Calculated properties

Q: What does r2SCAN give for CsF<sub>6</sub>ScZn (space group P312, #149)?
A: The CBM effective mass is 0.71 mₑ.

Task: estimate the PBEsol result for Al<sub>3</sub>CrSi<sub>2</sub>Zr<sub>3</sub> (space group P-62m, #189).
Answer: E<sub>f</sub> -0.55 eV atom⁻¹